Computed values

| Compound | Space group | Case | Theory | Result |
|---|---|---|---|---|
| 2H-barium nickelate | #194 | rhenium substituting for nickel, 1 in every 6 substituted | PBEsol+SOC | computed widest band gap in the vicinity of the Fermi level 0.315 eV; computed energy gap between occupied and unoccupied states 0.000 eV |
| Pd4Ag3Te | I4/mmm | neutral Te vacancy, 32-atom cell | r²SCAN | avg. 1NN radial relaxation around the defect (+ outward, − inward) 0.004 Å; maximum atomic displacement in the host lattice 0.254 Å |